hexagonal Nb5Si3, gallium-for-silicon substitution, 1 in 12 / r2SCAN (remark: doubtful: the cells may differ in a second way, such as a distortion that only some of them made, so their differences needn't come from the stated change) / avg. dopant–NN distance (11 neighbors): 2.830 Å